1. one chlorine atom introduced into the amorphous W64B20N16 structure, in one cell, at the most stable site, with nearby atoms W 2.43, W 2.43, W 2.44, W 2.54, N 2.72, N 2.76, W 2.84 Å away: r2SCAN meta-GGA (remark: a most stable site has a host atom moved to another place, and a lower one may have been missed; a learned potential made the glass) Bader charge of Cl -0.68 e, rough partial volume of Cl 16.0 Å³, largest displacement of a host atom (one of W) 2.32 Å
2. amorphous Si2N2O with 1.7 NH2, 3.4 OH and 3.4 NH per nm², Cl atom (bonded to Zr; one of 4 alike) of intact adsorbed ZrCl4, coverage 0.85 per nm²: r2SCAN on r2SCAN+rVV10 geometries (remark: one small patch, and a learned potential made the glass; the surface is metastable, as it has a lower form) Bader charge of Cl (ground state) -0.60 e, Bader charge of Cl (with the core hole, counting its charge) 0.09 e, adsorbate's gain of Bader electrons with the core hole (which overstates the charge transfer) 0.13, range of the initial-state Cl 2p3/2 shifts over the like atoms (highest less lowest) 0.19 eV
3. hydroxylated hexagonal La2O3(0001), with 10.0 OH per nm², Cl atom (in AlCl2; bonded to Al; accepting an H bond from O; one of 2 alike) of the adsorbed product of the step O-H* + AlCl3 → O-AlCl2* + HCl, coverage 0.83 per nm²: r2SCAN on r2SCAN+rVV10 geometries (remark: one of several forms of this termination; the surface is metastable, as it has a lower form; the product may have lower forms) Bader charge of Cl (ground state) -0.83 e, range of the initial-state Cl 2p3/2 shifts over the like atoms (highest less lowest) 0.08 eV
4. bare α-Al2O3(0001), Cl atom (bonded to In, and to Al of the surface; one of 3 alike) of intact adsorbed InCl3, coverage 0.73 per nm²: r2SCAN on r2SCAN+rVV10 geometries Bader charge of Cl (ground state) -0.69 e, Bader charge of Cl (with the core hole, counting its charge) 0.04 e, adsorbate's gain of Bader electrons with the core hole (which overstates the charge transfer) 0.21
5. hydroxylated monoclinic ZrO2(-111), with 4.5 bridging OH per nm², Cl atom (bonded to B; accepting an H bond from O) of intact adsorbed BCl3, coverage 0.75 per nm²: r2SCAN on r2SCAN+rVV10 geometries (remark: a bond of the surface opens) Bader charge of Cl (ground state) -0.71 e, Bader charge of Cl (with the core hole, counting its charge) 0.02 e, adsorbate's gain of Bader electrons with the core hole (which overstates the charge transfer) 0.17
6. TiN(100) (clean surface), Cl atom (bonded to Mo) of intact adsorbed MoOCl4, coverage = 0.86/nm2: r2SCAN on r2SCAN+rVV10 geometries (remark: partly dissociated, with a bond stretched by over 18%; may be in another magnetic state; a charge-transfer final state, so the main line may lie higher; may include a change of magnetic state) Bader charge of Cl (with the core hole, counting its charge) 0.03 e, adsorbate's gain of Bader electrons with the core hole (which overstates the charge transfer) 0.83
7. bare Pt(111), Cl atom (bonded to 3 Pt of the surface) of the adsorbed product of the step SiH2Cl2 → SiH2Cl* + Cl*, coverage 0.94 per nm²: r2SCAN on r2SCAN+rVV10 geometries (remark: the program warned about the relaxation's electronic state; the product may have lower forms) Bader charge of Cl (ground state) -0.32 e, Bader charge of Cl (with the core hole, counting its charge) 0.03 e, adsorbate's gain of Bader electrons with the core hole (which overstates the charge transfer) 0.68
8. AlN(10-10), with one F on each top Al and one H on each top N, Cl atom (bonded to Mo; accepting 2 H bonds from N; one of 2 alike) of intact adsorbed MoO2Cl2, coverage = 1.08/nm2: r2SCAN on r2SCAN+rVV10 geometries Bader charge of Cl (ground state) -0.53 e, Bader charge of Cl (with the core hole, counting its charge) 0.10 e, adsorbate's gain of Bader electrons with the core hole (which overstates the charge transfer) 0.10